According to HSE06 on r2SCAN geometries, the 78 O atoms in non-crystalline Ga-Zn oxide of metal composition Ga:Zn = 1:5 (defect-free, melt-quenched sample 2) (remark: such values missed their lab check; a learned potential made the glass) has an overall mean magnitude of the ¹⁷O NMR quadrupolar coupling C_Q of 3.20 MHz, a mean absolute value of C_Q (e²qQ/h) for ¹⁷O at the 23 sites bound to 3 metal centres of 4.70 MHz and a mean absolute value of C_Q (e²qQ/h) for ¹⁷O at the 54 sites bound to 4 metal centres of 2.59 MHz.
At the HSE06 on r2SCAN geometries level, the 84 O atoms in non-crystalline In-Zn oxide of metal composition In:Zn = 1:2 (defect-free, melt-quenched sample 2) (remark: such values missed their lab check; a learned potential made the glass) shows an overall mean magnitude of the ¹⁷O NMR quadrupolar coupling C_Q of 2.86 MHz, a mean absolute value of C_Q (e²qQ/h) for ¹⁷O at the 12 sites bound to 3 metal centres of 4.25 MHz, a mean absolute value of C_Q (e²qQ/h) for ¹⁷O at the 69 sites bound to 4 metal centres of 2.66 MHz and a mean absolute value of C_Q (e²qQ/h) for ¹⁷O at the 3 sites bound to 5 metal centres of 1.86 MHz.
At the LAK on r2SCAN geometries level, the 90 O atoms in amorphous oxide with a metal composition of In:Ga:Zn = 1:1:2 (defect-free, melt-quenched sample 6) (remark: such values missed their lab check; a learned potential made the glass) shows an overall mean magnitude of the ¹⁷O NMR quadrupolar coupling C_Q of 3.31 MHz, a mean absolute value of C_Q (e²qQ/h) for ¹⁷O at the 35 sites bound to 3 metal centres of 4.71 MHz and a mean absolute value of C_Q (e²qQ/h) for ¹⁷O at the 54 sites bound to 4 metal centres of 2.41 MHz.
At the r2SCAN with semicore states level, the 105 O atoms in amorphous In-Ga-Zn oxide (In:Ga:Zn = 10:1:1) (defect-free, quenched sample 4) (remark: such values missed their lab check; a learned potential made the glass) shows an overall mean magnitude of the ¹⁷O NMR quadrupolar coupling C_Q of 3.15 MHz, a mean absolute value of C_Q (e²qQ/h) for ¹⁷O at the 40 sites bound to 3 metal centres of 4.70 MHz and a mean absolute value of C_Q (e²qQ/h) for ¹⁷O at the 65 sites bound to 4 metal centres of 2.19 MHz.
At the HSE06 on r2SCAN geometries level, the 96 O atoms in a-InGaZnO4 (defect-free, melt-quenched sample 7) (remark: such values missed their lab check; a learned potential made the glass) shows an overall mean magnitude of the ¹⁷O NMR quadrupolar coupling C_Q of 3.68 MHz, a mean absolute value of C_Q (e²qQ/h) for ¹⁷O at the 42 sites bound to 3 metal centres of 4.86 MHz and a mean absolute value of C_Q (e²qQ/h) for ¹⁷O at the 54 sites bound to 4 metal centres of 2.76 MHz.
At the r2SCAN with semicore states level, the 98 O atoms in amorphous oxide with a metal composition of In:Ga:Zn = 2:2:1 (defect-free, melt-quenched sample 7) (remark: such values missed their lab check; a learned potential made the glass) shows an overall mean magnitude of the ¹⁷O NMR quadrupolar coupling C_Q of 3.82 MHz, a mean absolute value of C_Q (e²qQ/h) for ¹⁷O at the 55 sites bound to 3 metal centres of 4.77 MHz and a mean absolute value of C_Q (e²qQ/h) for ¹⁷O at the 43 sites bound to 4 metal centres of 2.59 MHz.
According to r²SCAN, the 108 O atoms in amorphous In-Ga oxide (In:Ga = 2:1) (defect-free, quenched sample 2) (remark: such values missed their lab check; a learned potential made the glass) has an overall mean magnitude of the ¹⁷O NMR quadrupolar coupling C_Q of 3.39 MHz, a mean absolute value of C_Q (e²qQ/h) for ¹⁷O at the 45 sites bound to 3 metal centres of 4.65 MHz and a mean absolute value of C_Q (e²qQ/h) for ¹⁷O at the 61 sites bound to 4 metal centres of 2.52 MHz.
At the r²SCAN level, the 96 O atoms in amorphous In-Ga-Zn oxide (In:Ga:Zn = 1:3:2) (defect-free, quenched sample 1) (remark: such values missed their lab check; a learned potential made the glass) shows an overall mean magnitude of the ¹⁷O NMR quadrupolar coupling C_Q of 4.25 MHz, a mean absolute value of C_Q (e²qQ/h) for ¹⁷O at the 68 sites bound to 3 metal centres of 4.89 MHz and a mean absolute value of C_Q (e²qQ/h) for ¹⁷O at the 28 sites bound to 4 metal centres of 2.71 MHz.
According to LAK on r2SCAN geometries, the 96 O atoms in non-crystalline Ga-Zn oxide of metal composition Ga:Zn = 2:1 (defect-free, melt-quenched sample 2) (remark: such values missed their lab check; a learned potential made the glass) has an overall mean magnitude of the ¹⁷O NMR quadrupolar coupling C_Q of 4.47 MHz, a mean absolute value of C_Q (e²qQ/h) for ¹⁷O at the 76 sites bound to 3 metal centres of 4.77 MHz and a mean absolute value of C_Q (e²qQ/h) for ¹⁷O at the 18 sites bound to 4 metal centres of 3.20 MHz.
At the LAK on r2SCAN geometries level, the 84 O atoms in amorphous oxide with a metal composition of In:Ga:Zn = 1:1:4 (defect-free, melt-quenched sample 4) (remark: such values missed their lab check; a learned potential made the glass) shows an overall mean magnitude of the ¹⁷O NMR quadrupolar coupling C_Q of 2.89 MHz, a mean absolute value of C_Q (e²qQ/h) for ¹⁷O at the 23 sites bound to 3 metal centres of 4.28 MHz and a mean absolute value of C_Q (e²qQ/h) for ¹⁷O at the 61 sites bound to 4 metal centres of 2.37 MHz.
At the r²SCAN level, the 90 O atoms in amorphous oxide with a metal composition of In:Ga:Zn = 5:1:6 (defect-free, melt-quenched sample 3) (remark: such values missed their lab check; a learned potential made the glass) shows an overall mean magnitude of the ¹⁷O NMR quadrupolar coupling C_Q of 3.00 MHz, a mean absolute value of C_Q (e²qQ/h) for ¹⁷O at the 24 sites bound to 3 metal centres of 4.28 MHz and a mean absolute value of C_Q (e²qQ/h) for ¹⁷O at the 65 sites bound to 4 metal centres of 2.56 MHz.
At the r2SCAN with semicore states level, the 91 O atoms in amorphous oxide with a metal composition of In:Ga:Zn = 2:1:2 (defect-free, melt-quenched sample 4) (remark: such values missed their lab check; a learned potential made the glass) shows an overall mean magnitude of the ¹⁷O NMR quadrupolar coupling C_Q of 3.37 MHz, a mean absolute value of C_Q (e²qQ/h) for ¹⁷O at the 33 sites bound to 3 metal centres of 4.72 MHz and a mean absolute value of C_Q (e²qQ/h) for ¹⁷O at the 57 sites bound to 4 metal centres of 2.62 MHz.